DFT results

| crystal | system | theory | remark | result |
|---|---|---|---|---|
| (101)-oriented α-cristobalite SiO2 with 4.9 single surface silanol groups per square nanometer | etch step (*O)SiF3 + COF2(g) → *OCOF + SiF4(g) (COF2 breaking the last Si-O back bond; once the site has reacted with 2 HF), supercell cross-section 1.63 nm² | HSE06-D3(BJ)//r2SCAN+rVV10 with a ωB97M-V cluster correction | r2SCAN+rVV10 missed its lab check on barriers | activation barrier (from the adsorbed state) 2.46 eV; transition-state energy (relative to the separated reactants) 2.15 eV; reverse barrier (from the adsorbed products) 2.62 eV; overall barrier (largest rise from any state to a later one, desorption included) 2.46 eV |
| mono-H-terminated Si(111), one H per top-layer Si | etch step (*Si)SiF3 + H2O(g) → *SiH + SiF3(OH)(g) (H2O breaking the last Si-Si back bond; once the site has reacted with 2 HF), 1.15 nm^2 surface supercell | HSE06-D3(BJ)//r2SCAN+rVV10 | r2SCAN+rVV10 missed its lab check on barriers; a lower path may exist | activation barrier (from the adsorbed state) 1.60 eV; transition-state energy (relative to the separated reactants) 1.41 eV; reverse barrier (from the adsorbed products) 3.03 eV |
| Si0.5Ge0.5(100)-(2×1), with one Cl on each dimer atom | etch step (*Ge)SiCl3 → *GeCl + SiCl2(g) (SiCl2 leaving; once the site has reacted with 2 HCl), at the Si that starts bonded to Cl at 2.03, Cl at 2.03, Cl at 2.04 and Ge at 2.43 Å, whose 2.03 Å bond breaks, whose 2.43 Å bond breaks, 1.22 nm² cell | HSE06-D3(BJ)//r2SCAN+rVV10 | r2SCAN+rVV10 missed its lab check on barriers; includes the strain of a crowded layer; one random arrangement of the alloy | activation barrier 2.01 eV |
| H-covered 4H-SiC(000-1) with bilayer steps | reaction Al(CH3)3(g) + H* → Al(CH3)2* + CH4(g) (exchange with a surface group; the two bonds swap partners) at a surface Si atom at a step's edge, 2.62 nm² cell | rev-vdW-DF2//r2SCAN+rVV10 | not checked against measurements | activation barrier (from the adsorbed state) 1.75 eV; transition-state energy (relative to the separated reactants) 1.08 eV; reverse barrier (from the adsorbed products) 1.39 eV; overall barrier (largest rise from any state to a later one, desorption included) 1.75 eV |
| amorphous Al2O3 with 7.2 OH/nm² | reaction C6H6N* + H2O → aniline + OH* at a full inhibitor layer of aniline (bound by aniline + OH* → C6H6N* + H2O; 4.5 per nm²), simulation cell cross-section 1.11 nm² | ωB97M-V//r2SCAN+rVV10 | r2SCAN+rVV10 missed its lab check on layers' densities and losses; a higher saddle may lie on the way; one patch of a glass that a learned potential made; the slab has a lower form | activation barrier (from the adsorbed state) 1.38 eV; transition-state energy (relative to the separated reactants) 0.48 eV |
| a-Si3N4 with 4.3 NH2/nm² and 4.3 NH/nm² | reaction NH2* + Hacac → acac* + NH3 (Hacac = acetylacetone (enol)), simulation cell cross-section 1.16 nm² | ωB97M-V//r2SCAN+rVV10 | r2SCAN+rVV10 missed its lab check on barriers; a higher saddle may lie on the way; its edge-sharing tetrahedra may be unusually reactive; one patch of a glass that a learned potential made; the slab has a lower form | activation barrier (from the adsorbed state) 0.86 eV; transition-state energy (relative to the separated reactants) 0.10 eV |
| glassy AlN | reaction Al-N + NH3 → Al-NH2 + H-N of one molecule with one Al-N bond, one typical site: 1.9 Å bond, attacked Al with 4 N neighbors, leaving N with 4 Al neighbors, angles to the bond 112°, 116° and 121° | r2SCAN on r2SCAN+rVV10 geometries | barely checked against measurements; a learned potential made the glass; other bonds change too; probably about 0.2 eV too low, to judge by coupled cluster on molecules; the search is unsure in glasses with a metal; next to no barrier is left with zero-point energy; the attacked bond doesn't fully break | activation barrier (from the molecule's lowest state beside the bond) 0.11 eV |
| otherwise clean pseudomorphic Si0.75Ge0.25(001)-2×1 on Si (−1.0% in-plane strain) | reaction Cl* + H* → HCl(g) (recombinative desorption) at the two atoms of one dimer (Si-Cl and Ge-H), periodic surface cell, 2.36 nm² | r2SCAN+rVV10 | this method missed its lab check on barriers; no saddle was found; one random arrangement of the alloy | activation barrier 2.44 eV; overall barrier (largest rise from any state to a later one, desorption included) 2.44 eV |
| diamond(111), with one H on each top C atom | reaction C-H* + HfCl4 → C-HfCl3* + HCl (ligand exchange on a hydrogen-ended surface), periodic surface cell, 0.88 nm² | rev-vdW-DF2//r2SCAN+rVV10 | not checked against measurements | activation barrier (from the adsorbed state) 3.63 eV; transition-state energy (relative to the separated reactants) 3.29 eV; reverse barrier (from the adsorbed products) 1.09 eV; overall barrier (largest rise from any state to a later one, desorption included) 3.63 eV |
| clean (001) surface of germanium with 2×1 periodicity | reaction Al (adatom) + Ge (top layer) → Al (top layer) + Ge (adatom) (an adatom's exchange into the top layer), periodic surface cell, 2.56 nm² | RPBE//r2SCAN+rVV10 | not checked against measurements | activation barrier 0.41 eV; reverse barrier 0.45 eV |